Computed values

r2SCAN+rVV10 run on Al2O3(0001) (α phase, clean surface), surface Al atom (bonded to 3 O, and to O of the adsorbate; 0.3 Å above the adsorbate-free surface's top heavy atom) beside intact adsorbed H2O2, at a coverage of 0.73/nm² finished: Al-O bond length (min) = 1.70 Å, distance from Al to its farthest bonded O neighbor = 1.73 Å, d(Al–O_ads) = 1.93 Å